Computed values

| compound | space group | case | theory | remark | defect formation energy [eV] |
|---|---|---|---|---|---|
| PdNiIn2 | Fm-3m | neutral Ni vacancy, 32-atom cell, from the pure elements | GGA-PBEsol | - | 0.0 |
| Ti$_3$Pt$_4$Si$_4$ | C2/m | neutral Pt vacancy (VPt), 33-atom supercell, elemental reference states | rMS-RPBEl | doubtful: it includes the strain energy of another functional's geometry | 2.2 |